Calculated properties

Li2TaNbO6 in R3, R3 order with 40% unlike pairs by DFT (PBEsol) (remark: doubtful: it includes the strain energy of another functional's geometry) => total energy with respect to the R3 configuration with 70% unlike-atom pairs 107.2 meV per atom